At the MS-B86bl level, Ge substituting for Hg in HgO (P3221) (1 in 12) (remark: doubtful: it includes the strain energy of another functional's geometry) shows a substitution energy of -1.84 eV.